Computed values

Calculations on hcp Al (space group P63/mmc) with EAM (force field) yield a bulk modulus of 72 GPa. In the lab, Al (Fm-3m) shows a bulk modulus of 75 GPa (293 K).
With DFT (PBEsol), we obtain for tetragonal BeTeO4 (space group I-4) a calculated smallest direct gap of 3.034 eV.